formula & space group & case & functional & remark & result \\
\hline
gaseous RhI(CO)2 & - & name: dicarbonyliodorhodium & ωB97X-D3(BJ) & - & Rh Hirshfeld charge 0.24 e; I Hirshfeld charge -0.24 e; minimum Hirshfeld fragment charge of one carbonyl ligand -0.01 e; most positive carbonyl ligand charge (Hirshfeld) 0.01 e \\
amorphous WO3 with 4.1 OH per nm² (a model of tungsten's native oxide) & - & reaction O-[C3H9Si]* + HfCl4 → O-HfCl3* + [C3H9Si]Cl at a full inhibitor layer of (dimethylamino)trimethylsilane (bound by SiMe3(NMe2) + H* → SiC3H9* + C2H7N; 2.7 per nm²), less one molecule per cell,, 1.46 nm² cell, gas at 10 Pa & transition-state theory on r2SCAN+rVV10 & not checked against measurements; one patch of a glass that a learned potential made; with estimated vibrations & base-10 logarithm of the Arrhenius A factor for reaction from the adsorbed precursor state in s⁻¹ at 250 °C 13.1; decadic logarithm of the rate coefficient in s⁻¹ for reaction out of the adsorbed state at 250 °C -7.1 \\
amorphous SiO2 with 4.1 Si-CH3 per nm² & - & C atom (in C11H20O2; bonded to 3 H and C; one of 6 alike) of reacted 2,2,6,6-tetramethyl-3,5-heptanedione (enol) (turned into C12H23O2 (with CH3 from the slab, on Si)), coverage 0.34 per nm² & r2SCAN ΔSCF on r2SCAN+rVV10 geometries & not checked against measurements; one small patch, and a learned potential made the glass; other products may be lower & core-level C 1s binding-energy shift (relative to C bonded to 3 H and C in gaseous Hthd, 1.54 Å from its heavy neighbour) -1.08 eV; initial-state part of the C 1s shift (relative to C bonded to 3 H and C in gaseous Hthd, 1.54 Å from its heavy neighbour) -0.42 eV; final-state (screening) part of the C 1s shift (relative to C bonded to 3 H and C in gaseous Hthd, 1.54 Å from its heavy neighbour) -0.66 eV \\
non-crystalline In–Ga–Zn oxide with [In]:[Ga]:[Zn] = 3:2:1 & - & Ga atom (bonded to 4 O; 3.15 Å from the defect) at interstitial H (charge +1; as a hydroxyl; nearest metals Ga at 2.4 Å, Ga at 2.7 Å, In at 2.8 Å, Ga at 3.1 Å and Ga at 3.4 Å) & LAK on r2SCAN geometries & such values missed their lab check; a learned potential made the glass & ⁷¹Ga quadrupole coupling C_Q (eQV_zz/h) 12.2 MHz \\
beta-Ga2O3 & C2/m & C on O's site, charge +3, spin 1/2, on the O site with 3 Ga at a mean 1.91 Å, about C1 symmetry, nucleus: Ga with 5 O at 1.88 to 2.04 Å, 2.48 Å from the atom with the most spin & HSE06 & this charge is never the stable one & ⁶⁹Ga quadrupolar coupling constant CQ 24.1 MHz; η 0.73; atomic spin population (Voronoi partitioning) 0.028 electrons; net s-electron spin within the atom's projector augmented-wave sphere -0.002 electrons; l = 1 component of the spin population in the atom's PAW sphere 0.004 electrons; d-orbital spin population in the atom's PAW sphere 0.009 electrons \\
vanadium mononitride & P-6m2 & Cu replacing N, rich limits set by the pure elements or spontaneous vacancies, ignoring other compounds & optB86b-vdW on r2SCAN geometries & not checked against measurements & Cu impurity formation energy in the V-rich limit, referenced to bulk Cu 5.95 eV; Cu impurity formation energy in the N-rich limit, referenced to bulk Cu 8.69 eV \\
CH3N(CH)CH2* dissociation to CH3N(CH)CH* + H* at the (111) surface of iridium & - & - & rev-vdW-DF2 & not checked against measurements & energy of reaction with all species adsorbed separately -0.15 eV \\
dissociative electron ionisation of an isolated MoO2H2 molecule into Mo(O)H2⁺, atomic oxygen and 2 outgoing electrons & - & - & r2SCAN-D4//ωB97X-D3(BJ) & not checked against measurements & thermochemical reaction threshold ΔE(0 K) 15.07 eV \\